Computed values

A sheet of TaNbMo2Se8 was studied in GGA-PBE, where its workfunction equals 5.44 eV. Within GGA-PBE, a freestanding sheet of ZrTe5 (biaxially strained in plane by +2.25%) (remark: doubtful) is found to have a workfunction of 4.55 eV. A freestanding sheet of Ge2P2Te (biaxially strained in plane by +2.4%) was studied in PW91, where its workfunction equals 5.08 eV. A freestanding sheet of IrO2 (biaxially strained in plane by +2%) was studied in r2SCAN+SOC, where its workfunction equals 6.61 eV. A freestanding sheet of WTaSe2Te2 was studied in r²SCAN (remark: doubtful), where its workfunction equals 4.81 eV. A freestanding sheet of ZrSnSe4 was studied in revPBE, where its workfunction equals 5.70 eV. A freestanding sheet of MoReS3Se (uniaxial strain εxx = +1.5%, x ∥ shortest lattice vector) was studied in GGA-PBE (remark: doubtful), where its workfunction equals 4.55 eV. A freestanding sheet of HfVSe2Te2 was studied in HSE (remark: doubtful: this k-mesh is coarse for a metal), where its workfunction equals 5.79 eV. Within GGA-PBEsol, a freestanding sheet of IrAsI (biaxially strained in plane by -3%) (remark: doubtful) is found to have a workfunction of 4.42 eV. A freestanding sheet of WSnSe4 was studied in rSCAN, where its workfunction equals 5.34 eV. A freestanding sheet of ordered Zr0.5Ti1.5Te2P was studied in GGA-PBEsol, where its workfunction equals 5.04 eV. Within GGA-PBEsol, a freestanding sheet of ordered ZrSe1.75S0.25 (using the Mo4Se7S cell parameters) is found to have a workfunction of 5.36 eV. Within r²SCAN, a freestanding sheet of VNi3Te8 (biaxially strained in plane by +1.5%) is found to have a workfunction of 4.67 eV. Within PBE+rVV10L, a freestanding sheet of ordered Zr0.5Ti0.5SSe (uniaxially strained in-plane by +0.5%, normal to a shortest lattice vector) is found to have a workfunction of 5.47 eV. A sheet of ZrSnTe4 was studied in GGA-PBEsol, where its workfunction equals 5.24 eV. Within LAK, a freestanding sheet of VBr3 (biaxially strained in plane by +1.5%) (remark: doubtful: the run may have ended in a false, metastable or unconverged electronic or spin state) is found to have a workfunction of 6.03 eV. A freestanding sheet of ordered NbSe1.5S0.5 was studied in HSE03 (remark: doubtful: this k-mesh is coarse for a metal), where its workfunction equals 5.84 eV. Within GGA-PBEsol, a sheet of WHfTe4 (+1% biaxial strain in its plane) is found to have a workfunction of 5.11 eV. Within GGA-PBE, a freestanding sheet of MoTe2 is found to have a workfunction of 4.50 eV. Within GGA-PBEsol, a freestanding sheet of WReO6 (biaxially strained in plane by +1%) (remark: doubtful) is found to have a workfunction of 6.71 eV. A freestanding sheet of ordered Zr0.5Ti0.5Te2 (biaxially strained in plane by -0.75%) was studied in GGA-PBEsol, where its workfunction equals 4.84 eV. A freestanding sheet of HfSnS2Se2 was studied in r²SCAN, where its workfunction equals 6.08 eV. Within GGA-PBE, a freestanding sheet of ZrPbPBr (biaxially strained in plane by +0.8%) is found to have a workfunction of 4.17 eV. A freestanding sheet of ordered HfVS1.5Se2.5 (using the Hf2Sn2S3Se5 cell parameters) was studied in GGA-PBEsol, where its workfunction equals 5.71 eV.